Computed values

HSE06 hybrid DFT predicts that CaGeF6 in Pna21, No. 33 has a magnetization M of 0.00 Bohr magnetons per atom.

r²SCAN+rVV10 gives GdTe2O5Cl in Pmma, No. 51 a magnetization M of 0.00 Bohr magnetons per atom.

r2SCAN meta-GGA gives intermetallic Ba7Al13 in P-3m1, No. 164 a magnetization M of 0.00 Bohr magnetons per atom.

HSEsol gives Cu4TiSe4 (copper titanium selenide) in P-43m, No. 215 a magnetization M of 0.00 Bohr magnetons per atom.